Simulation summary

DD-r²SCAN run on monoclinic ZrO2 [P21/c], interstitial Zr, net spin 0 μB at charge 0 and 1 μB at charge -1, in a metastable form at charge 0 (remark: a lower electronic state was found; one vibration describes it poorly; from an extrapolated curve; such values missed their lab check) finished: Huang–Rhys S of the final charge state -1 after a vertical transition at the geometry of charge state 0 = 48
r²SCAN+rVV10 run on a-GeSe2, one CO2 molecule, at the TS, bottleneck of one cell, d(center–nearest atom) = 2.28 Å in the unperturbed host, guest–host d_min = 3.00 Å for O···Se (remark: a learned potential made the glass) finished: net Bader charge on the molecule = -0.11 e, greatest distance between bonded atoms of the molecule = 1.169 Å, displacement of the most displaced atom of the amorphous host = 0.79 Å, glass deformation energy E_def = 0.45 eV
PBEsol + non-self-consistent spin-orbit coupling on rescaled r²SCAN geometries run on ZrSi2 (zirconium disilicide) [Cmcm], freestanding 0.73 nm (001) film, 4-atomic-layer-thick film finished: density of states at the Fermi level = 0.382 states/(eV atom)
B3LYP-D4/C-PCM with no outer waters run on Hg(C2O4)2(H2O)2²⁻ ion in water solution, distorted square pyramidal, singlet, ligand bound by 3 carboxyl O; ligand, in any protonation state: oxalate finished: harmonic frequency of the highest-energy normal mode = 3842 cm⁻¹